Calculated properties

| compound | symmetry | method | remark | heat of formation [eV atom⁻¹] |
|---|---|---|---|---|
| VMn | Imma | BLYP | doubtful: it includes the strain energy of another functional's geometry | -0.17 |
| HfZr2S3Se3 | R3 | rev-vdW-DF2 | - | -1.54 |